Calculated properties

[harmonic transition-state theory on RPBE//rev-vdW-DF2] the reaction O2* → 2 O* on Ru(0001) precovered with 1.9 (EtCp) per nm², 1.59 nm² cell (remark: any barrier to entering the layer is left out; no saddle, as the path falls straight to the products): log10(reaction probability per collision from the gas) at 300 °C, site blocking by the layer ignored = 0.0
[r2SCAN+rVV10] amorphous HfO₂ with 6.7 OH/nm², reaction O-H* + HfCp(NMe2)3 → O-Hf(C5H5)(NMe2)2* + HNMe2 (HfCp(NMe2)3 = (cyclopentadienyl)tris(dimethylamido)hafnium) at a full inhibitor layer of butylamine (bound by BuNH2 + OH* → C4H10N* + H2O; 4.2 per nm²), less one molecule per cell,, in-plane cell area 1.19 nm² (remark: not checked against measurements; a surface atom is drawn up, over an unknown barrier; one patch of a glass that a learned potential made; the top may be a constrained point on the way into the layer): ETS relative to the separated reactants = 0.64 eV, transition-state destabilization by the inhibitor (positive if raised), inhibited minus uninhibited surface at their respective best sites = 2.37 eV
[r²SCAN] S-doped Σ5 (001) twist grain boundary in fcc Ir, solute coverage of one atom per 0.74 nm² (remark: only its sign was checked against measurements): free-surface minus interface segregation energy per solute atom (Rice-Wang, negative = embrittling), with the solute at its as-cleaved surface site = -3.11 eV, change in the Griffith work of interfacial separation due to the solute (solute left at the site where cleavage finds it) = -0.67 J m⁻²
[transition-state theory on optB88-vdW//r2SCAN+rVV10] clean (110) surface of molybdenum, 1-hexene adsorbed, in-plane cell area 1.12 nm² (remark: not checked against measurements): Arrhenius activation energy Ea,des for desorption of the intact molecule, T = 250 °C = 1.99 eV, log10 of the first-order rate constant for molecular desorption in s⁻¹ at 150 °C = -4.7, log10 of the first-order rate constant for molecular desorption in s⁻¹ at 250 °C = -0.1, log10 of the first-order rate constant for molecular desorption in s⁻¹ at 350 °C = 2.9, log10 of the first-order rate constant for molecular desorption in s⁻¹ at 450 °C = 5.1
[transition-state theory on HSE06-D3(BJ)//r2SCAN+rVV10 with a ωB97M-V cluster correction] α-cristobalite SiO2(101) with 4.9 single silanols per nm², etch step (*O)3Si(OCH3) + HCl(g) → (*O)3SiCl + CH3OH(g) (HCl replacing OCH3), 1.63 nm² cell (remark: r2SCAN+rVV10 missed its lab check on barriers): log₁₀[r(1 Torr, 25 °C)/s⁻¹] for reaction from the gas phase (r per free site) = -13.4, log₁₀[r(1 Torr, 250 °C)/s⁻¹] for reaction from the gas phase (r per free site) = -6.9, log₁₀[r(1 Torr, 600 °C)/s⁻¹] for reaction from the gas phase (r per free site) = -3.5, log₁₀ of the surface reaction rate constant k (s⁻¹) from the adsorbed state at 25 °C = -9.3, log₁₀ of the surface reaction rate constant k (s⁻¹) from the adsorbed state at 250 °C = -0.1, log₁₀ of the surface reaction rate constant k (s⁻¹) from the adsorbed state at 600 °C = 4.7
[LAK on r2SCAN geometries] a-InGaZnO₄ at a low density of 5.24 g/cm³, Ga atom (bonded to 4 O; 3.29 Å from the defect) at interstitial H (charge -1; as a hydroxyl; nearest metals Zn at 2.6 Å, In at 2.7 Å, In at 2.7 Å, Ga at 3.0 Å and Ga at 3.3 Å) (remark: such values missed their lab check; a learned potential made the glass; metals trap two of the electrons, and in HSE06 such forms are almost never as stable as charge +1; includes a lasting rearrangement of the glass): nuclear quadrupole coupling constant C_Q of ⁷¹Ga = -14.8 MHz
[rev-vdW-DF2 on r2SCAN+rVV10 geometries] one Co atom on free-standing pristine monolayer h-BN, at 6% biaxial tension (remark: not checked against measurements; assumes that the spin changes freely): energy barrier for passing through the monolayer from the landing site = 1.70 eV
[r2SCAN-D4//ωB97X-D3(BJ)] gaseous Si(OEt)4, name: tetraethoxysilane (TEOS) (remark: not checked against measurements): first vertical ionization energy = 8.97 eV, IP_ad = 8.80 eV
[PBE0-D3(BJ)//ωB97X-D3(BJ)] reaction Pt(PF₃)₃(g) → Pt(PF₃)₂(g) + PF₃(g) (remark: not checked against measurements): bond strength (BDE, 0 K) = 1.45 eV
[optB88-vdW//rev-vdW-DF2] the reaction RhO2* → RhO* + O* on Rh(111) (remark: the same calculation in rev-vdW-DF2 missed its lab check): activation energy from the adsorbed reactant = 0.24 eV
[r²SCAN] C in Fd-3m, (110)[001] shear loading, all other σij = 0: E_strain at shear strain γ = 19.2% = 346.3 meV/atom, E_strain at shear strain γ = 20.1% = 371.7 meV/atom
[PBEsol (partly with r2SCAN force constants) + T-matrix and Boltzmann transport] zinc-blende GaAs, substitutional Li on the Ga site (LiGa), -2 charge state, 1 × 10²⁰ defects per cm³, excluding phonon scattering by free carriers (remark: the same calculation in r2SCAN missed its lab check on dopants that give free carriers; the defect's scattering is probably a little low; the change in the bonds probably reaches beyond the atoms calculated; from a small supercell, whose images affect the defect strongly): lattice thermal conductivity κL at 200 K = 27.0 W/m-K, lattice thermal conductivity κL at 400 K = 15.6 W/m-K, lattice thermal conductivity κL at 600 K = 11.0 W/m-K
[r²SCAN] vacant O site in amorphous In–Zn oxide (In:Zn = 1:1), sample #3 (162 atoms), Fermi level at the CBM, relative to ½O₂ (remark: a learned potential made the glass; not checked against measurements): E_form,min + E_mig (long-range), charge +2 = 2.07 eV
[HSE06+rVV10 on r2SCAN+rVV10 geometries] one Fe atom on free-standing graphene with a Stone-Wales defect (remark: not checked against measurements; assumes that the spin changes freely): energy barrier for passing through the monolayer from the landing site = 4.10 eV
[HSE06-D3(BJ)//r2SCAN+rVV10] H-covered Si(001)-2×1 with unrebonded SB steps, reaction GeH2(g) + H* → GeH3* (insertion in a surface bond) at a surface Si atom at a step's edge, 4.73 nm² cell (remark: not checked against measurements): binding energy before reaction (negative if bound) = -1.09 eV, reaction energy from separated reactants to product = -2.19 eV
[r2SCAN (VASP)] SiC in P6₃mc, As on C's site at the triple Shockley stacking fault (5,3) on (0001), polytype: 4H, Zhdanov order: toward the Si face, charge: +1, reference: same defect at the bulk cubic site on the polar fault's lower-energy side (remark: not checked against measurements; uncertain by about 0.01 eV from the potential step across the fault): segregation energy in a cubic-stacked layer 0.9 Å from the fault centre towards the cation face = 0.235 eV, relative defect energy ΔE at a cubic (k) site 1.6 Å from the fault mid-plane towards the anion-polar face = 0.173 eV, segregation energy in a hexagonally stacked layer 3.5 Å from the fault centre towards the cation face = 0.194 eV, relative defect energy ΔE at a cubic (k) site 4.1 Å from the fault mid-plane towards the anion-polar face = 0.109 eV, site energy at 14.2 Å from the fault center toward the anion face (hexagonal stacking) = 0.000 eV
[r²SCAN] NiAl in Pm-3m, dissolved Rh, element-rich limits at μi = μi(pure element) or where a vacancy formation energy reaches zero, other compounds neglected (remark: this method missed its lab check): equilibrium activation energy for diffusion by the Ni vacancy mechanism, relative to its most stable site (Ni-rich limit) = 4.21 eV, activation energy for Ni-vacancy-mediated diffusion at equilibrium under Al-rich conditions, referenced to the most stable site = 3.15 eV
[HSE] α-Al₂O₃ in R-3c, interstitial Pd (Pdᵢ), in the most stable geometry along its diffusion pathway (remark: not checked against measurements): relaxation volume of the defect with charge 0 = 18.4 Å3
[r2SCAN + Landauer transport] the MnP-type NiSi(010) / CsCl-type NiAl(110) junction, listed from the bottom up, matched at 3:8 surface cells, strained by up to 2.8%, each crystal's close-packed rows turned from the last one's by 6° (remark: this method missed its lab check on sharp joins of pure metals; an idealized interface; a lower structure may exist): specific resistance = 1.33 fΩ m², average reflection probability for electrons incident from the lower NiSi = 37.9 %, mean electron reflection probability for incidence from the upper NiAl = 63.6 %, Landauer conductance per unit area = 0.3816 ×10¹⁵ S/m²
[PBE0-D3(BJ)//ωB97X-D3(BJ)] AsO₂F → AsOF + O (gas phase) (remark: not checked against measurements): bond strength (BDE, 0 K) = 2.59 eV
[r2SCAN-D4//ωB97X-D3(BJ)] gas-phase dissociation Hf(NMe2)2(OH)2 → Hf(NMe2)(OH)2 + NMe2 (remark: not checked against measurements): bond strength (BDE, 0 K) = 3.69 eV
[RPBE//rev-vdW-DF2] CH2NC(CH3)NCH adsorbed on Al/Co-terminated CoAl(110) (remark: the same calculation in rev-vdW-DF2 missed its lab check): E_f [CH₄(g)/NH₃(g)/H₂(g) reference] = 6.31 eV
[r²SCAN] substitutional F at the O site in a-InGaZnO with In:Ga:Zn = 1:3:6, relative to half a molecule each of F₂ and O₂, electron chemical potential at the CBM, O site with original nearest neighbours Ga at 1.87, 1.95 Å and Zn at 1.99, 2.33 Å (remark: a learned potential made the glass; not checked against measurements; one site in one model; in a larger cell the conduction band may take its electrons): E^f (q = -1) = 0.73 eV
[HSE] A-La₂O₃, Si–H complex (Si_{La}–Hᵢ), lowest-energy configuration for each charge state (remark: not checked against measurements): relaxation volume of the defect with charge 0 = 0.3 Å3, formation energy sensitivity to equibiaxial tensile strain in the (001) plane for the defect with charge 0, ∂E_form/∂ε = 179 meV/%, rate of change of the formation energy with uniaxial-stress tensile strain along [100], q = 0, lowest value over orientations = 5 meV/%, maximum ∂E_form/∂ε over orientations, uniaxial tension along [100] with lateral relaxation, charge state 0 = 43 meV/%